DFT results

a-InGaZnO4 at a low density of 5.53 g/cm³, O atom (bonded to 2 Ga and 1 Zn; 3.80 Å from the defect) at interstitial H (charge +1; as a hydroxyl; nearest metals Ga at 2.4 Å, In at 2.7 Å, Ga at 2.8 Å, Zn at 2.9 Å and Ga at 2.9 Å) by HSE06 on r²SCAN geometries (remark: such values missed their lab check; a learned potential made the glass) -> quadrupole coupling C_Q of ¹⁷O 5.08 MHz